Calculated properties

When intermetallic Sr<sub>3</sub>ZnAl<sub>3</sub> in #12 is calculated with DFT-r2SCAN, the modulus of elasticity in shear is 22.5 GPa, the Young's modulus (Y) is 55.3 GPa, the Poisson's ratio σ is 0.23, the density ρ is 3.31 g/cm^3, the hydrostatic bulk modulus is 33.5 GPa and the Ranganathan–Ostoja-Starzewski anisotropy index is 0.80.
We ran DFT-r2SCAN on intermetallic LaNi<sub>4</sub>Sn in #65 and found that its partial DOS of La 5d states at E<sub>F</sub> per eV and La atom is 0.63, its partial DOS of La 4f states at E<sub>F</sub> per eV and La atom is 0.064, its partial DOS of Ni 3d states at E<sub>F</sub> per eV and Ni atom is 0.77, its partial DOS of Sn 5s states at E<sub>F</sub> per eV and Sn atom is 0.098 and its partial DOS of Sn 5p states at E<sub>F</sub> per eV and Sn atom is 0.46.
When wurtzite-derived N<sub>4</sub>WZn<sub>3</sub> is calculated with DFT-r2SCAN, the electron effective mass for density of states calculations is 1.4 m₀, the effective density of states for electrons at T = 300 K is 4.1e+19 cm⁻³, the energy separation between the two lowest conduction bands is 0.00 eV, the hole effective mass is 1.6 m₀, the hole density-of-states effective mass is 1.5 m₀ and the hole effective density of states (Nv) at 300 K is 4.4e+19 cm⁻³.
We ran DFT-r2SCAN on RhGa3 in P42/mnm and found that its reflectance at a wavelength of 450 nm is 52 %, its reflectance at a wavelength of 550 nm is 52 %, its reflectance at a wavelength of 633 nm is 50 % and its reflectance at a wavelength of 650 nm is 49 %.